Calculated properties

Calculations on SbSe (P-3m1) with r2SCAN+rVV10 yield a root mean square atomic displacement (Sb, ∥ c, 298 K) of 0.188 Å, an rms displacement of Sb perpendicular to c at 298 K of 0.117 Å, a root mean square atomic displacement (Se, ∥ c, 298 K) of 0.152 Å and an rms displacement of Se perpendicular to c at 298 K of 0.103 Å.